Calculated properties

Zn0.9375Mg0.0625Se/Ge on GaAs(110); HSE06+SOC; valence band discontinuity ΔEv (positive if higher in the first layer): -1.61 eV; theoretical Eg(first layer): 2.37 eV; theoretical Eg(second layer): 0.711 eV
cubic TbHg(111)/orthorhombic OsAs2(010); r²SCAN+rVV10; smallest cross-interface atomic separation: 2.70 Å; interfacial dipole: -2.10 eV
Cu(001)/TaN-terminated ε-TaN-type TaN(11−21); r²SCAN+rVV10; W_sep: 2.59 J/m²; adhesion work (no more than twice the surface energy of the metal): 2.59 J/m²; Young contact angle θY: 73.5 degrees; interfacial distance: 1.96 Å
InxGa1−xP (x = 0.5)–In0.125Al0.8125Ga0.0625P heterointerface on a (001) GaAs substrate; HSE06+SOC; conduction band discontinuity ΔEc (positive if higher in the second layer): -0.318 eV; valence band discontinuity ΔEv (positive if higher in the first layer): 0.324 eV; theoretical Eg(first layer): 1.94 eV; theoretical Eg(second layer): 1.95 eV
Mg on ZnSe(001); r²SCAN; interfacial energy: -1.50 J/m²
cubic Mo3Ge(111)/hexagonal Zr2N2S(0001) interface; r²SCAN+rVV10 with HSE06 band edges (remark: this method failed a lab check: a barrier's change between two metals on one substrate); electron injection barrier: 0.0488 eV; hole injection barrier: 1.38 eV
trigonal SiTe2(0001)/cubic AlAs(110); r²SCAN+rVV10; smallest cross-interface atomic separation: 2.61 Å; interfacial dipole: 0.186 eV
hexagonal Pt2B(10-10)/monoclinic ScAl3N4(010) [wurtzite (11-20)]; r²SCAN+rVV10 (remark: this method failed a lab check: work of separation); W_sep: 3.18 J/m²
monoclinic InNbO4(110)/cubic MgS(100) interface; r²SCAN+rVV10 with HSE06 band edges; valence band discontinuity ΔEv (positive if higher in the film): -1.82 eV; conduction band discontinuity ΔEc (positive if higher in the film): -0.786 eV
trigonal SrMg2As2(0001)/cubic Ge(110), coincidence cell 2; r²SCAN+rVV10; W_sep: 0.896 J/m²; smallest cross-interface atomic separation: 2.58 Å; interfacial dipole: -1.34 eV
Ir(001)/ZnO(11−20); r²SCAN+rVV10 (remark: this method failed a lab check: a work of adhesion's change between two substrates); W_sep: 1.94 J/m²; adhesion work (no more than twice the surface energy of the metal): 1.94 J/m²; Young contact angle θY: 117 degrees
P63/mmc WSe2(0001) on Cmcm Ta3N5(110); r²SCAN+rVV10; W_sep: 0.522 J/m²; smallest cross-interface atomic separation: 2.89 Å; interfacial dipole: -0.537 eV
rhombohedral Ba2NF(0001)/trigonal CaMg2Bi2(0001); r²SCAN+rVV10; W_sep: 0.904 J/m²; smallest cross-interface atomic separation: 1.91 Å; interfacial dipole: -1.12 eV
Ge–Si heterointerface on a (001) Si0.40625Ge0.59375 substrate; HSE06+SOC; conduction band discontinuity ΔEc (positive if higher in the second layer): -0.695 eV; valence band discontinuity ΔEv (positive if higher in the first layer): 0.736 eV; theoretical Eg(first layer): 0.691 eV; theoretical Eg(second layer): 0.732 eV [measured: the interface of Si with Ge: conduction band offset 0.05 eV (in size, (001) face, Ge deposited by CVD on (001) Si, probably not pseudomorphic, reverse-bias capacitance), valence band offset 0.21 eV (in size, capacitance-voltage)]
Zr2Ga3 in Fdd2, (311) slab; r²SCAN; surface energy: 1.8 J/m²
tetragonal FePt(101)/rhombohedral AlF3(0001); r²SCAN+rVV10 (remark: this method failed a lab check: work of separation); W_sep: 0.892 J/m²
Sc0.6Ti0.4O1.7/4H-SiC; dielectric-dependent PBE0 (remark: a learned potential made the glass); theoretical insulator band gap: 5.23 eV
monoclinic Ga2Se3(010)/cubic Ge(110) interface; r²SCAN+rVV10 with HSE06 band edges; valence band discontinuity ΔEv (positive if higher in the film): -1.54 eV; conduction band discontinuity ΔEc (positive if higher in the film): -0.156 eV
Pd(111)/YTaO4(−111); r²SCAN+rVV10 (remark: this method failed a lab check: a work of adhesion's change between two substrates); W_sep: 1.11 J/m²; adhesion work (no more than twice the surface energy of the metal): 1.11 J/m²; Young contact angle θY: 114 degrees
orthorhombic InS(101)/cubic ZnGa2O4(111) interface; r²SCAN+rVV10 with HSE06 band edges; valence band discontinuity ΔEv (positive if higher in the film): 1.97 eV; conduction band discontinuity ΔEc (positive if higher in the film): -0.559 eV
IrZr/HfO2 gate stack; r²SCAN (remark: a learned potential made the glass); Φm,vac (separated metal slab): 3.44 eV; ideal work of separation with unrelaxed surfaces: 3.43 J/m²
ScTaN2 in P63/mmc; r²SCAN; shear modulus of elasticity: 212 GPa; elastic modulus (E): 512 GPa
Ag(001)/Sn-terminated SrSnO3(010); r²SCAN+rVV10 with HSE06 band edges; electron injection barrier: 1.02 eV
cubic Pt(100)/cubic CdSe(110), coincidence cell 2; r²SCAN+rVV10 (remark: this method failed a lab check: work of separation); W_sep: 2.06 J/m²
Rh on amorphous ZrO2; r²SCAN (remark: a learned potential made the glass; this method failed a lab check: effective work function on HfO₂); effective work function (EWF): 4.76 eV
cubic CsH(110)/orthorhombic RbO(011) interface; r²SCAN+rVV10 with HSE06 band edges; valence band discontinuity ΔEv (positive if higher in the film): -0.258 eV; conduction band discontinuity ΔEc (positive if higher in the film): -0.535 eV
P4/nmm PbBrF(001) on I-42d AgInTe2(001); r²SCAN+rVV10 with HSE06 band edges; valence band discontinuity ΔEv (positive if higher in the film): -1.86 eV; conduction band discontinuity ΔEc (positive if higher in the film): 0.609 eV
tetragonal In(001)/tetragonal Gd2BiO2(103); r²SCAN+rVV10; W_sep: 0.833 J/m²; smallest cross-interface atomic separation: 2.31 Å; work function of the film minus that of the substrate: 0.261 eV
Si(110)/ScSi interface; r²SCAN with HSE06 band edges; electron injection barrier: 0.430 eV; hole injection barrier: 0.689 eV
cubic LaBi(100)/tetragonal CaWO4(001) interface; r²SCAN+rVV10 with HSE06 band edges (remark: this method failed a lab check: a barrier's change between two metals on one substrate); electron injection barrier: 0.628 eV; hole injection barrier: 4.95 eV
P63/mmc Re(0001) on Pnma Sr3SiO(100); r²SCAN+rVV10 with HSE06 band edges (remark: this method failed a lab check: a barrier's change between two metals on one substrate); electron injection barrier: 0.643 eV; hole injection barrier: 0.0402 eV
tetragonal MoSi2(001)/cubic OsSi(100) interface; r²SCAN+rVV10 with HSE06 band edges (remark: this method failed a lab check: a barrier's change between two metals on one substrate); electron injection barrier: 0.691 eV; hole injection barrier: 0.103 eV